Calculated properties

| compound | space group | system | method | remark | result |
|---|---|---|---|---|---|
| In3Ni4SbSn2 | P3m1 | - | vdW-DF-C09 | - | ΔHf -0.09 eV per atom |
| Al5P4Sb | R3m | - | GFN1-xTB (tight binding) | - | volume per atom 22.0 Å³ per atom |
| GaScZn | P-62m | - | PET-OMat-S (machine-learned potential) | - | Hill-averaged shear modulus GH 30.72 GPa; E_Hill 81.20 GPa; C11 127.5 GPa; C12 34.05 GPa; C13 71.69 GPa; C33 78.09 GPa |
| Au4HfMg3 | P4/mmm | - | SCAN | - | volume per atom 17.3 Å³ per atom |
| Mo3S5Te | P3m1 | - | HSE06 hybrid DFT | doubtful: it includes the strain energy of another functional's geometry | ΔHf -0.49 eV per atom |
| GaAlPAs | P3m1 | +3% biaxial strain in the (0001) plane | BEEF-vdW | - | calculated Eg (direct) 0.690 eV |
| Pb7S2Se2Te3 | C2/m | - | PET-OMat-S (machine-learned potential) | - | ΔHf -0.48 eV per atom |
| Ce2CuO4 | I4/mmm | - | DFT-LDA | - | magnetic moment 0.18 μ_B/atom |